LAK on r2SCAN geometries gives an O atom (bonded to 3 In; 3.20 Å from the defect) at an O vacancy (charge +2; the missing O was bonded to 3 In; nearest metals In at 2.1 Å, In at 2.3 Å, In at 2.5 Å, In at 2.9 Å and In at 3.4 Å) in amorphous In-Ga-Zn oxide (In:Ga:Zn = 10:1:1) (remark: such values missed their lab check; a learned potential made the glass) a nuclear quadrupole coupling constant C_Q of ¹⁷O of 5.49 MHz.
LAK on r2SCAN geometries predicts that an O atom (bonded to 1 In and 2 Ga; 3.00 Å from the defect) at interstitial H (charge +1; as a hydroxyl; nearest metals Ga at 2.3 Å, Zn at 2.4 Å, Ga at 2.5 Å, Zn at 2.7 Å and Ga at 2.9 Å) in amorphous In-Ga-Zn oxide (In:Ga:Zn = 1:2:1) (remark: such values missed their lab check; a learned potential made the glass) has a nuclear quadrupole coupling constant C_Q of ¹⁷O of 5.31 MHz.
HSE06 on r2SCAN geometries predicts that an O atom (bonded to 2 In, 1 Ga and 1 Zn; 3.22 Å from the defect) at interstitial H (charge -1; as a hydroxyl; nearest metals Ga at 2.4 Å, In at 2.5 Å, In at 2.8 Å, In at 3.2 Å and Zn at 3.3 Å) in amorphous InGaZnO4 (cooled at 3 K/ps) (remark: such values missed their lab check; a learned potential made the glass; it may ionize in a larger cell; metals trap two of the electrons, and in HSE06 such forms are almost never as stable as charge +1; includes a lasting rearrangement of the glass; the sign means little, as η is near 1) has a nuclear quadrupole coupling constant C_Q of ¹⁷O of 2.07 MHz.
r²SCAN gives an O atom (bonded to 4 In at 2.08 to 2.50 Å) in In-Ga-Zn oxide (amorphous, 4:1:1 metal atomic ratio) (undefected host, quenched structure no. 2) (remark: such values missed their lab check; a learned potential made the glass) a nuclear quadrupole coupling constant C_Q of ¹⁷O of -2.54 MHz and an EFG tensor asymmetry of 0.42.
HSE06 on r2SCAN geometries gives an O atom (bonded to 2 In and 1 Ga; 3.78 Å from the defect) at an O vacancy holding two H (charge 0; as two H on metals; the missing O was bonded to 2 In and 1 Ga; nearest metals Ga at 1.9 Å, In at 2.1 Å, In at 2.2 Å, Ga at 3.6 Å and In at 3.7 Å) in non-crystalline In-Ga oxide of metal composition In:Ga = 1:1 (remark: such values missed their lab check; a learned potential made the glass; the sign means little, as η is near 1) a nuclear quadrupole coupling constant C_Q of ¹⁷O of 2.56 MHz.
r²SCAN predicts that an O atom (bonded to 1 In, 1 Ga and 1 Zn; 2.72 Å from the defect) at interstitial H (charge +1; as a hydroxyl; nearest metals Zn at 2.5 Å, In at 2.6 Å, In at 2.7 Å, In at 2.9 Å and In at 3.2 Å) in amorphous In-Ga-Zn oxide (In:Ga:Zn = 2:1:1) (remark: such values missed their lab check; a learned potential made the glass) has a nuclear quadrupole coupling constant C_Q of ¹⁷O of 4.29 MHz and an EFG tensor asymmetry of 0.15.
LAK on r2SCAN geometries gives an O atom (bonded to 3 In and 1 Ga; 3.89 Å from the defect) at an O vacancy (charge +2; the missing O was bonded to 2 In and 2 Zn; nearest metals In at 2.0 Å, Zn at 2.3 Å, Zn at 2.3 Å, In at 3.0 Å and Zn at 3.4 Å) in In-Ga-Zn oxide (amorphous, 3:1:1 metal atomic ratio) (remark: such values missed their lab check; a learned potential made the glass; includes a lasting rearrangement of the glass) a nuclear quadrupole coupling constant C_Q of ¹⁷O of -2.79 MHz.
HSE06 on r2SCAN geometries gives an O atom (bonded to 3 In and 1 Zn; 2.86 Å from the defect) at an O vacancy holding two H (charge +2; as one H on metal and a hydroxyl; the missing O was bonded to 1 In and 2 Zn; nearest metals Zn at 1.9 Å, In at 2.2 Å, Zn at 2.4 Å, In at 3.1 Å and Zn at 3.6 Å) in amorphous In-Ga-Zn oxide (In:Ga:Zn = 2:1:3) (remark: such values missed their lab check; a learned potential made the glass) a nuclear quadrupole coupling constant C_Q of ¹⁷O of 3.71 MHz.